Simulation summary

DFT (PBE) predicts that a (112̄0)-oriented CaKCO₃F surface (space group P6̄m2, no. 187) (12.9 Å thick film) has an E_surf of 0.4 J m-2.
DFT (PBE) predicts that a (112̄0)-oriented Al₂PAs surface (space group P3m1, no. 156) (5.9 Å thick film) has a VBM depth below vacuum of 5.6 eV.
hybrid DFT (HSE06) gives a (010)-oriented Sc₂YN₃ surface (space group Immm, no. 71) (4.7 Å thick film) a calculated lowest direct bandgap of 1.602 eV.
r²SCAN+D4 gives a slab cut parallel to the (110) plane of aluminum monophosphide (approx. thickness 8 Å, As instead of the outermost P) an EA of 4.2 eV.
DFT (PBE) predicts that a (010)-oriented GeSnO₄ surface (space group Cmmm, no. 65) (13.1 Å thick film) has a VBM depth below vacuum of 7.4 eV.
DFT (PBEsol) gives a (010)-oriented Nb₂AsP surface (space group Imm2, no. 44) (5.1 Å thick film) an E_surf of 2.8 J m-2.
PBE+D3(BJ) gives a two-dimensional structure of WCTe (space group Cmc2₁, no. 36) (3 monolayers) (remark: doubtful) a cleaving energy of 0.0 J m-2.
DFT (PBE) predicts that Cd₂CaSr (space group Fm3̄m, no. 225) has a K_0 of 28 GPa.
RPBE predicts that a substitutional tin impurity at the gallium site (site 2 of 2) in AlGaN₂ (space group P3m1, no. 156) (1 out of 8) (remark: doubtful: it includes the strain energy of another functional's geometry) has an energy of substitution of 3.6 eV.
DFT (PBEsol) predicts that the (111) surface plane of cuprite (red copper oxide) (4.9 Å thick film) has an average nearest-neighbor distance of 1.823 Å, a film thickness (nucleus to nucleus) of 3.936 Å and a closest atom–atom distance of 1.803 Å.
PBE0 predicts that CuAgI2 (space group P-4m2) has a calculated band-gap energy of 3.1 eV.
PBE0 gives a substitutional antimony impurity at the tellurium site in Zn₃MgS₃Te (space group P3m1, no. 156) (1 out of 4) a calculated occupied-unoccupied gap of 0.000 eV.